Simulation summary

CsYMo2O8 [#13]; r2SCAN; modulus of elasticity in shear: 15.6 GPa; modulus of elasticity in tension: 41.2 GPa; Poisson's ratio σ: 0.32; density: 4.63 g cm⁻³; inverse volume compressibility: 35.8 GPa; A^U: 1.8
CsNa2SbO4 [I-42m]; r²SCAN shifted to the HSE06 gap; index of refraction at 589 nm for light polarized perpendicular to the c-axis: 1.71; refractive index n_c at 589 nm: 1.72
Ni2Al2Si [#164]; r2SCAN; real part of the relative permittivity at 633 nm: 6.3; Im(ε) at 633 nm: 16
La3InO6 [#36]; r²SCAN shifted to the HSE06 gap; absorption threshold for vertical transitions at α = 1 μm⁻¹: 4.46 eV; calculated energy difference ΔE (absorption onset minus band gap): 0.18 eV; absorption threshold for vertical transitions at α = 10 μm⁻¹: 4.92 eV; 589 nm absorption coefficient due to k-conserving transitions: 0.00 per μm; ideal solar cell efficiency for a 0.5 μm thick absorber with direct absorption only: 0.0 %
PdPtB [Pmn21]; r2SCAN; bare plasma frequency ω_pl: 5.58 eV; rms Fermi velocity ⟨v_F²⟩^(1/2): 7.69 ×10⁵ m/s; figure of merit ρ_0λ: 13.0 ×10⁻¹⁶ Ω m²; lowest Drude plasma frequency: 4.19 eV; maximum plasma frequency: 6.65 eV; best-axis ρλ: 8.60 ×10⁻¹⁶ Ω m²
LaAu6In2 [#71]; r2SCAN; electric field gradient (EFG) V_zz at lanthanum nuclei: 4.63 ×10²¹ V/m²; quadrupole asymmetry parameter for lanthanum: 0.14; absolute value of the nuclear quadrupole coupling constant of lanthanum: 23.1 MHz; highest-frequency La NQR line: 4.94 MHz; electric field gradient (EFG) V_zz at indium nuclei: -10.4 ×10²¹ V/m²; quadrupole asymmetry parameter for indium: 0.80
Sr2AlSbTe5 [#36]; r²SCAN+rVV10 shifted to the HSE06 gap; RI (long-wavelength limit): 3.20; ε_∞: 10.2; real part of the complex refractive index at 589 nm: 4.52; long-wavelength Δn: 0.187; birefringence (λ = 589 nm): 1.335; absorption threshold for vertical transitions at α = 1 μm⁻¹: 1.92 eV
Li4Si2H [#65]; r2SCAN; modulus of elasticity in shear: 43.1 GPa; modulus of elasticity in tension: 96.9 GPa; Poisson's ratio σ: 0.12; density: 1.55 g cm⁻³; inverse volume compressibility: 41.4 GPa; A^U: 0.35
Sc3PdAu2 [P4/mmm]; r2SCAN; unscreened Drude plasma frequency ħω_p: 5.47 eV; lowest principal unscreened plasma frequency: 4.63 eV; lowest-energy plasmon: 11.76 eV; plasmonic quality factor −ε_1/ε_2 at 633 nm: 0.78; solar absorptance of an opaque sample: 38 %; visible light transmittance of a 10 nm film: 63 %
MgInRhO4 [#91]; r2SCAN; m_e* (DOS): 0.46 m0; effective conduction band density of states (300 K): 7.8e+18 cm^-3; energy separation between the two lowest conduction bands: 0.42 eV; hole eff. mass: 3.3 m0; density-of-states mass m_d* for holes: 3.5 m0; N_v at 300 K: 1.7e+20 cm^-3
CsRb(BF4)2 [#166]; r2SCAN; mean Bader atomic volume of cesium: 36.4 Å3; mean Bader atomic volume of rubidium: 25.2 Å3; mean Bader atomic volume of boron: 1.0 Å3; mean Bader atomic volume of fluorine: 16.5 Å3
CaIn2 [#194]; r2SCAN; average Ca Bader charge: 1.34 e; average In Bader charge: -0.67 e